Crystal & Space group & System & Theory & Remark & Result & expt. \\
\hline
monoclinic HgZn$_3$Se$_2$Te$_2$ & Pm & - & PBEsol & - & Hill shear modulus 21.51 GPa; Young's modulus E in the Hill approximation 56.89 GPa; ν (Hill average) 0.322; polycrystalline P-wave velocity 3.604 km/s; transverse wave speed c$_T$ in a polycrystalline solid 1.846 km/s; θ$_D$ from elastic constants 206.2 K & - \\
trigonal B$_4$N$_2$PAs & P3m1 & +2.25% [11$\bar{2}$0]/[0001] shear strain & r2SCAN & - & lowest zone-center optical phonon frequency (negative if imaginary) 132.5 1/cm & - \\
triclinic niobium molybdenum oxide Nb$_2$MoO$_8$ & P1 & - & PBEsol & without LO-TO splitting & highest Γ-point phonon frequency 943 1/cm & - \\
PtAl4 & I4/mmm & - & PET-OMAD-S (machine-learned potential) & - & bulk modulus 101 GPa & - \\
FePdP & P4/nmm & - & HSE06 & doubtful & C11 187.2 GPa; C12 119.5 GPa; C13 84.00 GPa; C33 243.0 GPa; C44 28.94 GPa & - \\
wolframite-type indium tantalate & - & uniaxial ε_[010] = +1%, ε$_⊥$ = 0 & r2SCAN & - & strain energy 0.988 meV atom⁻¹; σ$_{uniaxial}$ (tensile > 0) 2.599 GPa & - \\
trigonal magnesium cadmium tin sulfide MgCdSnS$_3$ & P3m1 & - & HSEsol & - & calculated minimum direct band gap 1.695 eV & - \\
YInF$_4$ & C2/c & on the lattice of ScInF4 & HSE06 & - & calculated band-gap energy 3.0 eV & - \\
zinc-blende aluminum nitride & - & under 1.5 GPa pressure & PET-MAD-S 1.6 (machine-learned potential) & - & isotropic average of the lattice thermal conductivity tensor at 300 K 307.0 W/m-K; isotropic average of the lattice thermal conductivity tensor at 300 K in the absence of isotopic disorder 307.5 W/m-K & AlN (P63mc) at ambient pressure: thermal conductivity = 170 W/(m K) (packaging ceramic) \\
Ti3Pt3Sn2Si & P3m1 & - & PET-OMat-S (machine-learned potential) & - & atomic volume 19 Å³ per atom & - \\
Cu2ZnGeS2Se2 & Fmm2 & - & r2SCAN & - & E$_f$ -0.5 eV per atom & - \\
trigonal Zr$_2$S$_3$Te & P3m1 & - & LAK & - & average DOS within approximately ±0.2 eV of the Fermi level 0.201 states/eV per atom & - \\
tetragonal cesium gold bromide Cs$_3$AuBr$_2$ & I4/mmm & - & HSE06 & - & calculated band-gap energy 3.3 eV & - \\
trigonal Hf$_2$TiS$_3$Se$_3$ & P3m1 & - & HSE06+D3(BJ) & - & calculated band-gap energy 1.0 eV & - \\
tetragonal Ta-Fe-Ni compound TaFeNi$_2$ & I4/mmm & - & PET-OMat-S (machine-learned potential) & - & atomic volume 12 Å³ per atom & - \\
tetragonal GaAl$_2$PAs$_2$ & I$\bar{4}$m2 & +2% [001] uniaxial strain & HSE06 & - & calculated minimum direct band gap 2.258 eV & - \\